{"compound": "Ag2Ga2TeSe3", "space_group": "No. 5", "system": "(20-1) slab, outermost layer Ag, subsurface Se and, on the other side, outermost layer Se, subsurface Ga", "method": "r2SCAN+rVV10", "average surface energy of the two slab faces [J/m²]": 0.45, "mean tensile surface stress τ (in-plane average) [N/m]": 0.0}
{"compound": "MnSiO3", "space_group": "P21/c", "system": "(100) surface, ending in half a plane of Mn over 2 O, O and Si and, on the other side, ending in half a plane of Mn over 2 O", "method": "r2SCAN+U", "average surface energy of the two slab faces [J/m²]": 1.18, "energy of the lowest unoccupied surface state below the CBM [eV]": 1.35, "mean tensile surface stress τ (in-plane average) [N/m]": -1.9}
{"compound": "Cs2NaMnF6", "space_group": "C2/m", "system": "(001) surface, ending in half a plane of Na over Cs and, on the other side, ending in half a plane of Na over F", "method": "r2SCAN+U", "average surface energy of the two slab faces [J/m²]": 0.44, "E − E_VBM of occupied surface states [eV]": 0.41, "energy of the lowest unoccupied surface state below the CBM [eV]": 0.13, "mean tensile surface stress τ (in-plane average) [N/m]": 0.0}
{"compound": "Mg2SnSiAs4", "space_group": "No. 82", "system": "(001) slab, outermost layer a half-occupied layer of MgSn, subsurface 2 As", "method": "r2SCAN+rVV10", "average surface energy of the two slab faces [J/m²]": 0.95, "E − E_VBM of occupied surface states [eV]": 0.39, "energy of the lowest unoccupied surface state below the CBM [eV]": 0.27, "mean tensile surface stress τ (in-plane average) [N/m]": 1.1}
{"compound": "thallium molybdenum sulfide TlMo6S8", "space_group": "No. 148", "system": "(10-11) slab, outermost layer Tl, subsurface S and, on the other side, outermost layer S, subsurface Mo", "method": "r2SCAN", "average surface energy of the two slab faces [J/m²]": 0.36, "mean tensile surface stress τ (in-plane average) [N/m]": 0.3}
{"compound": "Y-Pd-Al compound YPd5Al2", "space_group": "No. 139", "system": "(101) slab, outermost layer Pd, subsurface Pd and Al and, on the other side, outermost layer Pd, subsurface Al, Pd and Y", "method": "r2SCAN", "average surface energy of the two slab faces [J/m²]": 1.69, "mean tensile surface stress τ (in-plane average) [N/m]": 1.4}
{"compound": "CoSb2O4", "space_group": "P42/m", "system": "(210) surface, ending in 2 O (out of SbO2) over Sb (out of SbO2), Sb (out of SbO2), O, O (out of SbO2) and 2 Co and, on the other side, ending in SbO2 over SbO2, SbO (out of SbO2), O, Co2Sb2, O, O, 2 O (out of SbO2), 2 O (out of SbO2), Sb (out of SbO2) and 2 Co", "method": "r2SCAN+U", "average surface energy of the two slab faces [J/m²]": 0.40, "E − E_VBM of occupied surface states [eV]": 0.71, "mean tensile surface stress τ (in-plane average) [N/m]": 0.2}
{"compound": "ordered Ba1.5Ca0.5Zn", "space_group": "No. 99", "system": "(101) slab, outermost layer Zn, subsurface Ba and, on the other side, outermost layer Zn, subsurface BaCa", "method": "r2SCAN", "average surface energy of the two slab faces [J/m²]": 0.53, "mean tensile surface stress τ (in-plane average) [N/m]": 0.1}
{"compound": "strontium gallium silicide Sr2GaSi3", "space_group": "No. 25", "system": "(100) slab, outermost layer SrSi2, subsurface SrGaSi and, on the other side, outermost layer SrGaSi, subsurface SrSi2", "method": "r2SCAN", "average surface energy of the two slab faces [J/m²]": 0.59, "mean tensile surface stress τ (in-plane average) [N/m]": 0.9}
{"compound": "La-Ag-Ga compound La2Ag3Ga", "space_group": "No. 25", "system": "(111) slab, outermost layer 2 Ag, subsurface 2 La and, on the other side, outermost layer AgGa, subsurface 2 La", "method": "r2SCAN", "average surface energy of the two slab faces [J/m²]": 0.82, "mean tensile surface stress τ (in-plane average) [N/m]": 0.8}
{"compound": "Ti2Mn2CoIrSi2", "space_group": "P-4m2", "system": "(001) surface, ending in MnIr over TiSi and, on the other side, ending in TiSi over MnCo", "method": "r2SCAN", "average surface energy of the two slab faces [J/m²]": 3.17, "mean tensile surface stress τ (in-plane average) [N/m]": 4.5}
{"compound": "Ga4As3N", "space_group": "No. 215", "system": "(111) slab, outermost layer a half-occupied layer of Ga, subsurface 3 Ga and, on the other side, outermost layer a half-occupied layer of Ga, subsurface As3N", "method": "r2SCAN", "average surface energy of the two slab faces [J/m²]": 0.91, "mean tensile surface stress τ (in-plane average) [N/m]": 1.5}
{"compound": "BaNb4O6", "space_group": "P4/mmm", "system": "(001) surface, ending in BaO over 2 O and, on the other side, ending in 2 O over Nb", "method": "r2SCAN", "average surface energy of the two slab faces [J/m²]": 1.13, "mean tensile surface stress τ (in-plane average) [N/m]": 2.2}
{"compound": "strontium calcium tin nitride SrCaSnN", "space_group": "No. 63", "system": "(010) slab, outermost layer a half-occupied layer of Sr, subsurface Sn and, on the other side, outermost layer a half-occupied layer of Sr, subsurface N", "method": "r2SCAN", "average surface energy of the two slab faces [J/m²]": 0.89, "mean tensile surface stress τ (in-plane average) [N/m]": 0.6}
{"compound": "lanthanum magnesium platinum germanide LaMgPtGe2", "space_group": "No. 119", "system": "(101) slab, outermost layer a half-occupied layer of La, subsurface Mg and, on the other side, outermost layer a half-occupied layer of La, subsurface Pt", "method": "r2SCAN", "average surface energy of the two slab faces [J/m²]": 1.31, "mean tensile surface stress τ (in-plane average) [N/m]": 0.8}
{"compound": "Y2CoRu3", "space_group": "R-3m", "system": "(0001) surface, ending in Co over Y and, on the other side, ending in Y over 3 Ru", "method": "r2SCAN", "average surface energy of the two slab faces [J/m²]": 1.87, "mean tensile surface stress τ (in-plane average) [N/m]": 2.6}